Calculated properties

tetragonal Pt5Au (P4/mmm), Ni-on-Pt substitution (Ni_Pt) (site 3 of 3), 5% Ni doping | r2SCAN | length of lattice vector a: 2.796 Å | lattice parameter c: 11.90 Å | avg. dopant–NN distance (12 neighbors): 2.744 Å | relative variation of the volume per atom: -0.867 %
tetragonal RaCrS2 (P4/nmm), (100) facet, 9.2 Å thick film | r2SCAN | mean NN distance: 2.603 Å | slab thickness between the outermost nuclei: 7.026 Å | smallest interatomic separation: 2.395 Å
TaGa2Al, film, in (100) orientation,, t_film ≈ 11 Å, surface ∥ parent {110}_tet, Cd replacing the outermost Al | PBEsol | DOS within ~0.2 eV of E_F: 0.489 states/eV per atom
orthorhombic ZrNb2C3 (Immm) | r2SCAN | DOS within ~0.4 eV of E_F: 0.304 states/eV per atom
chalcopyrite CuInTe2, W-on-In substitution (W_In), 10% W doping | r2SCAN | length of lattice vector a: 6.209 Å | lattice parameter c: 12.47 Å | avg. dopant–NN distance (4 neighbors): 2.629 Å | relative variation of the volume per atom: -0.907 %
tetragonal Nb4N5 (I4/m), (110) facet, 14.5 Å thick film | PBEsol | work function φ: 3.57 eV
SrCa6Mg2 (P4/mmm), La substituting for Ca (site 2 of 3), 1 in 24 | optPBE-vdW | DOS within ~0.4 eV of E_F: 1.211 states/eV per atom
tetragonal GaAl6As7 (I-4m2), neutral As monovacancy (V_As) (site 2 of 4), 28-atom host supercell, chemical potentials taken from the elemental phases | PBEsol | formation energy E_f: 3.58 eV
rhombohedral InGeTe3 (R-3), free-standing 2D crystal, 1-layer-thick film | LDA | ionization energy: 5.45 eV
monoclinic In4NP2As (Cm) | HSE06 (remark: doubtful: it includes the strain energy of another functional's geometry) | ΔE_f: -0.12 eV atom⁻¹
orthorhombic BaTeS3 (Pnma), (001) facet, 16.5 Å thick film | r2SCAN | ionization energy: 5.07 eV
trigonal Pd2In3 (P-3m1), (11-20) facet, 4.5 Å thick film | PBEsol | surface energy σ: 0.97 J/m^2
monoclinic TeO3 (C2/m), free-standing 2D crystal, 2-layer slab | r2SCAN+D3(BJ) | harmonic average of the effective mass of holes over crystal directions: 5.273 mₑ
hexagonal AuInBi (P63mc) | HSE06 (remark: doubtful: it includes the strain energy of another functional's geometry) | ΔE_f: -0.07 eV atom⁻¹
tetragonal CaAg4P2 (P42/mnm), (001) facet, 10.2 Å thick film | optB88-vdW | work function φ: 4.41 eV
rhombohedral Zr2TiMoC4 (R3m), neutral interstitial C (C_i), periodic cell with 32 atoms | BEEF-vdW | DOS within ~0.4 eV of E_F: 0.268 states/eV per atom
monoclinic ordered Sn0.5Si0.5STe (P21) | rev-vdW-DF2 (remark: doubtful) | harmonic average of the effective mass of holes over crystal directions: 1.731 mₑ
orthorhombic La2MnRh3Sb4 (C222), Pd-on-Rh substitution (Pd_Rh) (5-fold site), 1-in-9 replacement | r2SCAN | length of lattice vector a: 6.445 Å | lattice constant b: 6.461 Å | lattice parameter c: 10.73 Å | avg. dopant–NN distance (5 neighbors): 2.681 Å | relative variation of the volume per atom: 0.461 %
scheelite-type LuVO4 (I41/a), Bi-on-Lu substitution (Bi_Lu), 1-in-8 replacement | r2SCAN | length of lattice vector a: 4.988 Å | lattice parameter c: 11.07 Å | avg. dopant–NN distance (8 neighbors): 2.411 Å | relative variation of the volume per atom: 1.472 %
wurtzite CdS (P63mc), Re-on-Cd substitution (Re_Cd), 1-in-18 replacement | SCAN+rVV10 (remark: doubtful: it includes the strain energy of another functional's geometry) | energy of substitution: 4.57 eV
orthorhombic NaBi3O4Br2 (Amm2), (110) facet, 3.9 Å thick film | HISS | calculated energy gap: 4.06 eV
orthorhombic Mg3MnO4 (Pmmm) | B3LYP | calculated largest energy gap near the Fermi level: 4.318 eV | calculated energy gap between occupied and unoccupied states: 4.318 eV | highest spin magnetic moment among all atomic sites: 4.481 Bohr magnetons
orthorhombic Ru4Ni (Immm), (001) facet, 13.1 Å thick film | LDA (remark: doubtful: it includes the strain energy of another functional's geometry) | surface energy σ: 3.24 J/m^2
rhombohedral BaAu6Si8 (R-3), neutral interstitial Ne (Ne_i), periodic cell with 30 atoms | r2SCAN | DOS within ~0.4 eV of E_F: 0.316 states/eV per atom
monoclinic PdNb2S6 (C2/m), W-on-Nb substitution (W_Nb), 1-in-6 replacement | rVV10 | energy of substitution: 1.60 eV
trigonal ordered Ga1.5Al0.5NP (P3m1), C-on-N substitution (C_N) (next to 1 Al and 3 Ga), 1-in-8 replacement | LDA (remark: doubtful: it includes the strain energy of another functional's geometry) | energy of substitution: 2.09 eV
monoclinic ordered Mg0.4Cd0.6S0.2Te0.8 (Cm) | WC | calculated energy gap: 1.04 eV
Ba3Ti2S7 (I4/mmm), neutral Ti vacancy, 24-atom cell, from the pure elements | vdW-DF3-opt2 (remark: doubtful: it includes the strain energy of another functional's geometry) | formation energy E_f: 7.25 eV
kotulskite (PdTe), (10-10) facet, 10.8 Å thick film | SCAN+rVV10 | DOS within ~0.2 eV of E_F: 0.444 states/eV per atom
monoclinic Hf2PtSe4Te2 (Cm), free-standing 2D crystal, 2-layer slab | SCAN (remark: doubtful) | conduction band minimum below the vacuum level: 4.56 eV
chalcopyrite CuGaSe2 (I-42d), Nb-on-Ga substitution (Nb_Ga), 1-in-10 replacement | HSE06 (remark: doubtful: it includes the strain energy of another functional's geometry) | energy of substitution: 0.96 eV
Ag3PTe4 (Pmn21) | LDA (remark: doubtful: it includes the strain energy of another functional's geometry) | ΔE_f: 0.12 eV atom⁻¹